Task: estimate the r²SCAN+rVV10 result for a single Sb adatom on monolayer 1T-SnS2 (remark: may depend on the cell and k-mesh).
Answer: shortest distance to an S atom at the most stable adsorption site 2.45 angstrom, adatom z coordinate at its ground-state site, with the clean surface's topmost atom at z = 0 1.75 angstrom, Bader charge at the most stable site 0.73 e and abs(μ_spin) on the adatom (Hirshfeld, lowest site) 0.05 μ_B

Task: estimate the r²SCAN+rVV10 result for a single Ga adatom on monolayer MoS2 (remark: may depend on the cell and k-mesh).
Answer: shortest distance to an S atom at the most stable adsorption site 2.65 angstrom, adatom z coordinate at its ground-state site, with the clean surface's topmost atom at z = 0 1.89 angstrom, Bader charge at the most stable site 0.67 e and abs(μ_spin) on the adatom (Hirshfeld, lowest site) 0.01 μ_B